DFT results

| Compound | Symmetry | Functional | Resistivity at 300 K [μΩ cm] | measured |
|---|---|---|---|---|
| TiTa₂Mo₅ | I4/mmm | r2SCAN meta-GGA | 7 | - |
| V₂CGe MAX phase | - | r2SCAN meta-GGA | 29 | resistivity 36 μΩ cm (300 K) |